formula	case	theory	remark	result
amorphous HfO2 with 6.7 OH per 100 Å² of surface	reaction O-H* + HfCl4 → O-HfCl3* + HCl at a full inhibitor layer of butanoic acid (bound by nPrCOOH + OH* → C4H7O2* + H2O; 5.0 per nm²), 1.19 nm² cell	optB88-vdW//r2SCAN+rVV10	not checked against measurements; a lower path may exist; from a constrained structure, not a true saddle; one patch of a glass that a learned potential made	E_TS − E(separated reactants) 2.78 eV; E_TS − E_IS, with the adsorbed state as initial state (IS) 3.41 eV; increase in TS energy caused by the inhibitor, relative to the uninhibited surface, each at its best site 4.27 eV
a-SiO2 in the dried state (surface concentration of free OH: 1.4/nm²) with Si sites that are strained and exposed	reaction Ru(tmm)(CO)3 → Ru(tmm)(CO)2* + CO (Ru(tmm)(CO)3 = tricarbonyl(trimethylenemethane)ruthenium) at a full inhibitor layer of (dimethylamino)trimethylsilane (bound by SiMe3(NMe2) → SiC3H9* + C2H6N*; 0.7 per nm²), 1.45 nm² cell	ωB97M-V//r2SCAN+rVV10	not checked against measurements; one patch of a glass that a learned potential made; the slab has a lower form	E_TS − E(separated reactants) 0.69 eV; E_TS − E_IS, with the adsorbed state as initial state (IS) 1.49 eV; increase in TS energy caused by the inhibitor, relative to the uninhibited surface, each at its best site -0.30 eV; reaction energy to the adsorbed products, relative to the separated reactants 0.32 eV; ΔE_r for non-interacting reactants going to non-interacting products 0.53 eV
bare Ru(0001)	reaction HfCp2Me2 → C12H15Hf* + H* (by C-H scission; HfCp2Me2 = bis(cyclopentadienyl)dimethylhafnium) at a full inhibitor layer of butanal (bound by butanal → C4H7O* + ½ H2; 3.8 per nm²), 1.57 nm² cell	rev-vdW-DF2//r2SCAN+rVV10	not checked against measurements; the inhibitors move aside, over an unknown barrier	E_TS − E(separated reactants) 1.49 eV; E_TS − E_IS, with the adsorbed state as initial state (IS) 2.11 eV; increase in TS energy caused by the inhibitor, relative to the uninhibited surface, each at its best site 2.53 eV; reaction energy to the adsorbed products, relative to the separated reactants 0.27 eV
bare (110) face of tungsten	reaction Ru(acac)3 → Ru(acac)2* + acac* (Ru(acac)3 = tris(acetylacetonato)ruthenium), 1.48 nm² cell	rev-vdW-DF2//r2SCAN+rVV10	r2SCAN+rVV10 missed its lab check on barriers; a higher saddle may lie on the way; a lower path may exist; a structure isn't fully relaxed	E_TS − E(separated reactants) -5.55 eV
pristine TiN(100)	reaction RuCpEt(CO)2 → Ru(C5H5)Et(CO)* + CO* (RuCpEt(CO)2 = dicarbonyl(cyclopentadienyl)(ethyl)ruthenium) at a full inhibitor layer of aniline (bound by aniline → C6H6N* + ½ H2; 4.5 per nm²), less one molecule per cell,, 1.78 nm² cell	rev-vdW-DF2//r2SCAN+rVV10	not checked against measurements; from a constrained structure, not a true saddle	E_TS − E(separated reactants) 1.58 eV; E_TS − E_IS, with the adsorbed state as initial state (IS) 2.15 eV; increase in TS energy caused by the inhibitor, relative to the uninhibited surface, each at its best site 1.77 eV